Simulation summary

Crystal, Space group, Case, Functional, Magnetic moment [μB per atom]
CrAs2Se6, R3, "+2.4% biaxial strain in the (0001) plane, other dimensions held", r2SCAN+rVV10, 0.22